Calculated properties

[r²SCAN] MgCd2 (space group No. 62), spin polarization neglected: volumetric mass density = 6.52 g/cm3, cohesive energy = 1.34 eV atom⁻¹, D(EF) = 0.336 per eV per atom